First-principles data

We ran r2SCAN on beta-LiUO2(AsO4) and found that its elastic constant (C44) is 24.5 GPa, its elastic constant (C55) is 42.7 GPa, its elastic constant (C66) is 21.1 GPa, its elastic constant (C14) is -0.3 GPa, its elastic constant (C15) is -0.1 GPa and its elastic constant (C16) is -10.8 GPa.
We ran r2SCAN+rVV10 on Cs3PtP2 in C2/c, #15 (remark: elastically unstable) and found that its elastic constant (C11) is 59.6 GPa, its elastic constant (C12) is 13.5 GPa, its elastic constant (C13) is 32.1 GPa, its elastic constant (C22) is 41.4 GPa, its elastic constant (C23) is 18.2 GPa and its elastic constant (C33) is 38.0 GPa.